Computed values

Formula  Symmetry  Case  Method  Remark  net magnetic moment of the simulation cell (spin only) [μ_B]  Maximum local spin moment [μ_B]
AgGeSiP<sub>3</sub>  Cm, #8  Fe incorporated on the Ge sublattice, dopant: Fe, 25%  PBEsol  doubtful  0.534  0.389
InHgAsSe  R3m, #160  Ti incorporated on the In sublattice, 1-in-7 replacement  r2SCAN  -  0.926  0.754